Computed values

VN [P-6m2], Pt migration by the vacancy mechanism, on V's site, paired with a vacancy of V by RPBE on r²SCAN geometries (remark: not checked against measurements; a structure wasn't relaxed in its final electronic state; activation energies built on it missed their lab check) -> Em in the (001) plane 2.99 eV, upper bound on the migration barrier for three-dimensional diffusion 2.99 eV, energy of the highest solute–vacancy exchange transition state above the lowest-energy solute–vacancy pair 2.77 eV
TiSi [Pnma], interstitial Ni diffusion, axes b < c < a by RPBE on r²SCAN geometries (remark: not checked against measurements) -> diffusion barrier along [010] 1.95 eV, activation energy for migration in three dimensions 2.12 eV, formation energy of the highest transition state for Ni migration, referenced to bulk Ni 3.32 eV
Pd2Si [P-62m], interstitial Na diffusion by r2SCAN (remark: not checked against measurements) -> diffusion barrier along [001] 2.58 eV, formation energy of the highest transition state for Na migration, referenced to bulk Na 3.62 eV
diffusion of the pair of substitutional As and a vacancy on Si sites in bulk tetragonal WSi2 by RPBE (remark: the same calculation in r2SCAN missed its lab check) -> migration activation energy 0.91 eV
Nb4N3 [I4/mmm], interstitial Re diffusion by optB86b-vdW on r²SCAN geometries (remark: not checked against measurements; a lower path may be missing) -> Em in the (001) plane 2.59 eV, activation energy for migration in three dimensions 3.02 eV, formation energy of the highest transition state for Re migration, referenced to bulk Re 9.68 eV
diffusion of the interstitial Cu along the (10-12) twin boundary in WC-type TaN by RPBE (remark: not checked against measurements) -> migration energy barrier in the [1-210] direction 0.39 eV, migration energy barrier in the [10-1-1] direction 4.57 eV
TiSi2 [Cmcm], interstitial Li diffusion, axes a < c < b by RPBE on r²SCAN geometries (remark: not checked against measurements) -> Em in the (010) plane 2.03 eV, activation energy for migration in three dimensions 2.76 eV, formation energy of the highest transition state for Li migration, referenced to bulk Li 3.98 eV
diffusion of the pair of substitutional Zn and a vacancy on Al sites in bulk CsCl-type IrAl by PBEsol (remark: not checked against measurements) -> migration activation energy 2.53 eV